An O atom (bonded to 2 Ga and 1 Zn at 1.79 to 1.93 Å) in amorphous Ga-Zn-O with Ga:Zn = 5:1 (defect-free, quenched sample 1) was studied in r²SCAN (remark: such values missed their lab check; a learned potential made the glass), where its quadrupole coupling C_Q of ¹⁷O equals 4.52 MHz and its field-gradient asymmetry η equals 0.47.
an adlayer of PhEt on Ru(0001) (1.02 nm² cell, PhEt: ethylbenzene) was studied in r2SCAN+rVV10//rev-vdW-DF2 (remark: not checked against measurements; a forced packing, past saturation), where its mean adsorption energy per adsorbate (negative if bound) (3.9 per nm²) equals -0.86 eV.
N<sub>i</sub> in alpha-alumina (charge +2, spin 1/2, about C1 symmetry, nucleus: Al with 6 O at 1.79 to 2.13 Å, 2.91 Å from the atom with the most spin) was studied in DD-PBE0 on HSE06 geometries (remark: a lower, rearranged state exists), where its quadrupole coupling eQVzz/h of ²⁷Al equals 7.62 MHz and its net spin on the atom (in its Voronoi cell) equals 0.006 electrons.
Within rev-vdW-DF2, SiH<sub>3</sub>F* → SiH<sub>3</sub>* + F* on the Si-terminated Mo<sub>3</sub>Si(110) surface (remark: not checked against measurements) is found to have a reaction energy (each species adsorbed separately) of 0.29 eV.
Within r2SCAN+rVV10//rev-vdW-DF2, the surface reaction WO<sub>2</sub>F<sub>2</sub>_ads → WOF<sub>2</sub>_ads + O_ads on single-crystal W(110) (remark: this method puts whole depositions too far uphill) is found to have a reaction energy (each species adsorbed separately) of -0.55 eV.
H segregated to the coincidence interface between Mo(110) and body-centered cubic Ta(110) (one solute atom per 0.63 nm², matched at 9:8 surface cells, rotated by 19.5°, Ta strained by 1.1% and 1.1%) was studied in r²SCAN (remark: not checked against measurements; an idealized interface, with no sites tried inside the Ta; an atom of the conductor has entered the other material), where its free-surface segregation energy from an interstitial site in bulk Mo (negative if bound) (solute on the Mo fracture surface) equals -1.36 eV.
Within rev-vdW-DF2//r2SCAN+rVV10, the reaction Ga* + F* + CH3COOH(g) → Ga(CH3COO)* + HF(g) at a top Ga atom (originally bonded to 3 F and 2 O) on fluorinated β-Ga2O3(010), with 11.6 F per nm² (1.37 nm² cell) (remark: not checked against measurements; the surface is metastable, as it has a lower form) is found to have a reaction energy of the ligand's uptake of -1.00 eV.
An O atom (bonded to 1 In, 1 Ga and 1 Zn; 3.03 Å from the defect) at an O vacancy (charge +2; the missing O was bonded to 2 In and 1 Ga; nearest metals In at 2.2 Å, Ga at 2.9 Å, Zn at 3.2 Å, In at 3.4 Å and Ga at 3.8 Å) in non-crystalline In–Ga–Zn oxide with [In]:[Ga]:[Zn] = 2:1:1 was studied in r²SCAN (remark: such values missed their lab check; a learned potential made the glass), where its quadrupole coupling C_Q of ¹⁷O equals -4.05 MHz and its field-gradient asymmetry η equals 0.46.
the gas-phase reaction SiF3(acac) → SiF2(acac) + F (acac: acetylacetonato) was studied in a collision-limit estimate on r2SCAN-D4//PBE0-D3(BJ) (remark: not checked against measurements), where its log10 of an upper bound on the high-pressure rate constant in s⁻¹ (200 °C) equals -36.4, its log10 of an upper bound on the high-pressure rate constant in s⁻¹ (300 °C) equals -27.0 and its log10 of an upper bound on the high-pressure rate constant in s⁻¹ (400 °C) equals -20.5.
Within transition-state theory on ωB97M-V//r2SCAN+rVV10, the reaction SiH2Cl* → SiH* + HCl(g) (elimination from an adsorbed fragment; the group's Cl leaves with one of its own H atoms) at two bonded surface atoms (Ge-SiH2Cl and Ge-H) on otherwise H-covered Ge(110) (1.36 nm² cell) (remark: not checked against measurements; the products lie above the transition state) is found to have a log10 of the rate constant of crossing the barrier in s⁻¹ (300 °C) of -14.1, a log10 of the rate constant of crossing the barrier in s⁻¹ (400 °C) of -10.0 and a log10 of the rate constant of crossing the barrier in s⁻¹ (500 °C) of -7.0.
N_O in a-In<sub>2</sub>O<sub>3</sub> (at an O site originally bonded to In at 2.06 Å, In at 2.08 Å, In at 2.19 Å, In at 2.24 Å) was studied in r²SCAN (remark: a learned potential made the glass; not checked against measurements, and a related check on crystals missed; one site in one model), where its transition level above valence band (+1/-1) equals 0.75 eV.
Within PBEsol ΔSCF on r2SCAN+rVV10 geometries, a surface Mo atom (bonded to H and 10 Mo, and to 2 C and Ru of the adsorbate; 0.1 Å above the adsorbate-free surface's top heavy atom) beside intact adsorbed (benzene)(1,3-cyclohexadiene)ruthenium on bare Mo(110) (coverage 0.89 per nm²) (remark: its lab check passed, but had no case like this; partly dissociated, with a bond stretched by over 18%) is found to have a core-level Mo 3d5/2 binding energy (from the Fermi level, calibrated to one measured line) of 228.04 eV and a core-level Mo 3d5/2 binding-energy shift (relative to the substrate's own line) of 0.15 eV.
Within r²SCAN, cubic gold (Au) [Fm-3m] (in shear on (001) along [110], other stresses relaxed) is found to have a volume change (at 1.4% shear strain) of 0.0 %, a volume change (at 3.5% shear strain) of 0.1 % and a volume change (at 7% shear strain) of 0.4 %.
F<sub>Sb</sub> in aluminum antimonide (AlSb) was studied in HSE06 (remark: spin-orbit coupling matters here, and is left out), where its transition level above valence band (+2/0) equals 0.40 eV, its transition level below conduction band (+2/0) equals 1.35 eV, its transition level above valence band (0/-2) equals 1.07 eV and its transition level below conduction band (0/-2) equals 0.68 eV.
Within r²SCAN, an O atom (bonded to 2 Ga and 1 Zn; 2.97 Å from the defect) at an O vacancy (charge 0; the missing O was bonded to 3 Ga; nearest metals Ga at 1.4 Å, Ga at 1.7 Å, Ga at 2.1 Å, Ga at 3.5 Å and Ga at 3.5 Å) in non-crystalline In–Ga–Zn oxide with [In]:[Ga]:[Zn] = 1:3:2 (remark: not checked against measurements; a learned potential made the glass; with the core hole its sign may differ) is found to have an initial-state O 1s binding-energy shift (relative to its element's mean in the defect-free film) of -0.28 eV and an initial-state O 1s binding-energy shift (relative to the same atom without the defect) of -0.28 eV.
Within PBEsol, the jump of one matrix aluminum atom into an adjacent vacant aluminum site in cubic PdAl [P2<sub>1</sub>3] (3.01 Å jump with fractional vector -0.19, 0.31, 0.5) (remark: not checked against measurements) is found to have an energy barrier of 1.02 eV.
an O vacancy holding one H in amorphous InGaZnO4 of low density (5.24 g/cm³) (charge 0, with H bonded to Ga at 1.53 Å, Zn at 2.08 Å, and 2.12 Å from the nearest O) was studied in r²SCAN (remark: a learned potential made the glass), where its Bader charge of H equals -0.42 e.
Within HSE06, the (210)-oriented twin boundary within monoclinic HfO<sub>2</sub> (remark: from thin grains and few k-points, so it can be tenths of an eV off; the two grains' band edges are offset, which narrows the gap; a lower structure may exist) is found to have a calculated band gap of 5.32 eV, a highest occupied level relative to the bulk valence band maximum of 0.00 eV and a lowest empty level relative to the bulk conduction band minimum of -0.07 eV.
Within r²SCAN, In<sub>Al</sub> in aluminum nitride (AlN) is found to have a distance from the In atom to its nearest neighbour, N (charge 0) of 2.08 Å and a displacement of the In atom from the lattice site (charge 0) of 0.01 Å.
an O vacancy near the interface of Hf0.5Zr0.5O2/SiO2 on Si(001) (0.1 Å into the amorphous Hf0.5Zr0.5O2 from interface 2, the first interface of SiO2 with Hf0.5Zr0.5O2, total charge 0, reaction: the O vacancy + H2 → 2 H on its cations) was studied in HISS (remark: one path at one site in one model; an end point may not be fully relaxed; not checked against measurements), where its forward barrier equals 0.27 eV, its reverse barrier equals 2.27 eV and its reaction energy (final less initial state) equals -2.00 eV.
Within PBE0-D3(BJ)//ωB97X-D3(BJ), the gas-phase ion-pair formation e⁻ + AsH2(OtBu) → AsH2⁻ + OtBu⁺ (rearranged) + e⁻ (remark: not checked against measurements) is found to have a thermochemical threshold energy at 0 K of 7.41 eV.
A surface Ni atom (bonded to 4 Si, and to C and Ga of the adsorbate; 0.5 Å above the adsorbate-free surface's top heavy atom) beside intact adsorbed GaMe3 on bare NiSi(010), in the setting Pnma, whose b is the shortest axis (coverage 0.89 per nm²) was studied in RPBE ΔSCF on r2SCAN+rVV10 geometries (remark: its lab check passed, but had no case like this; the thin slab distorts; the surface is metastable, as it has a lower form; its calibration, in a metal, may not carry over; at best metastable, as a reacted form is lower), where its core-level Ni 2p3/2 binding energy (from the Fermi level, calibrated to one measured line) equals 853.01 eV.
Trimethylgallium adsorbed on amorphous SiO2 with 4.1 OH per nm² (1.45 nm² cell) was studied in transition-state theory on r2SCAN+rVV10 (remark: not checked against measurements; one patch of a glass that a learned potential made; the slab has a lower form), where its Arrhenius activation energy of molecular desorption (250 °C) equals 0.68 eV, its log10 of the prefactor of molecular desorption in s⁻¹ (250 °C) equals 17.9, its log10 of the rate constant of molecular desorption in s⁻¹ (150 °C) equals 9.7, its log10 of the rate constant of molecular desorption in s⁻¹ (250 °C) equals 11.3, its log10 of the rate constant of molecular desorption in s⁻¹ (350 °C) equals 12.3 and its log10 of the rate constant of molecular desorption in s⁻¹ (450 °C) equals 13.1.
Cd on B's site at the coherent twin boundary on (111) in BN [F-43m] (a rotation twin, charge -1) was studied in HSE06 on r2SCAN geometries (remark: not checked against measurements), where its segregation energy (on the site nearest the fault plane, negative if bound, from the side of the polar fault on which the guest's energy is lower) equals -0.209 eV and its segregation energy (on the lowest site near the fault, negative if bound, from the side of the polar fault on which the guest's energy is lower) equals -0.312 eV.